Crystal & Case & Functional & Remark & Core-level O 1s binding-energy shift (relative to its element's mean in the defect-free film) [eV] \\
\hline
amorphous indium zinc oxide with an atomic In:Zn ratio of 1:2 & O atom (neighbours Zn at 1.97 Å (which has 4 O), Zn at 1.98 Å (4 O), Zn at 2.02 Å (4 O), In at 2.16 Å (6 O)), quenched structure 3, no defects & LAK ΔSCF on r²SCAN geometries & not checked against measurements; a learned potential made the glass & -0.10 \\